DFT results

Au2Ag4InSn3 (space group Amm2) was studied in PBEsol (remark: doubtful: the cell and its end members may not have kept one structure), where its ΔH_mix relative to AuAg2In2 (I4mm) and AuAg2Sn2 (I4mm) equals 6.961 meV per atom.